1. Ba2CaB2N4 (R-3m), (01-12) surface: r2SCAN+rVV10 (remark: may be polar) surface energy σ 1.17 J m-2
2. CaSc8SiS10 (P1): r²SCAN shear modulus 52 GPa, Young's modulus 126 GPa
3. Ag2FeSnSe4 (Pmn21): r2SCAN+rVV10 theoretical density 5.67 g/cc, ΔE vs. competing phases 46 meV atom⁻¹, cohesive energy 3.47 eV atom⁻¹
4. intermetallic BaCuGa (C2/m), (100) surface: r²SCAN electron work function 2.18 eV
5. Rb2Si4O9 (P63/m): r²SCAN hole self-trapping energy 0.66 eV, self-trapped hole level depth 2.13 eV
6. AlCaMg3NO4 (R3m): r²SCAN atomic volume 10.0 Å³ per atom
7. AlGaLiNO2 (Cmc21): HSE06 calculated band-gap energy 4.36 eV
8. potassium mercury sulfide K2Hg3S4 (Pbcn): the study of doping limits (r2SCAN+rVV10, against HSE06's band edges) E_pin(p-type) − E_VBM 0.46 eV, CBM energy minus n-type Fermi-level pinning energy 0.46 eV, doping limit (lesser of n-type and p-type) 0.46 eV
9. cadmium zinc telluride CdZnTe2 (I-42d): G0W0@r2SCAN (with r2SCAN's spin-orbit coupling added) calculated E_g^dir (G0W0+SOC) 1.83 eV, calculated G0W0+SOC direct–fundamental gap difference 0.00 eV
10. Ca2Ir5Ga2 (R-3m): r²SCAN magnetization M 0.00 Bohr magnetons per atom
11. Al2SeTe2 (Cmc21), carriers: electrons: HSE06 minimum vertical separation between the two lowest conduction bands near the CBM (HSE06, up to 5 eV) 0.00 eV
12. Ni3V2O8 (nickel orthovanadate) (P21/c): HSE06 (on a learned potential's structures, which DFT didn't relax again where its forces were small, with any size correction from that potential's own relaxations, and in HSE06's lattice) HSE06 migration barrier of interstitial Cu along the lowest-energy path 1.85 eV